Crystal; Functional; Closest O(ads)–Al(surf) contact [Å]; Maximum C–H bond distance in the adsorbate [Å]; C–O bond length in the adsorbate [Å]; O–H bond length in the adsorbate [Å]
CH3OH adsorbed on the (10-11) facet of Ni2Al3 with Al as the terminating layer; rev-vdW-DF2; 2.00; 1.10; 1.46; 0.99